Simulation summary

1. vanadium(III) oxide chloride (Pmmn, no. 59): r²SCAN+U+rVV10 electron effective mass 4.60 electron masses
2. Bi2CuVO7 (P-1, no. 2): r2SCAN meta-GGA electron effective mass 2.10 electron masses
3. AgZnInF6 (P-31c, no. 163): r2SCAN meta-GGA electron effective mass 0.50 electron masses
4. CsLuMo2O8 (P-3m1, no. 164): r2SCAN meta-GGA electron effective mass 1.60 electron masses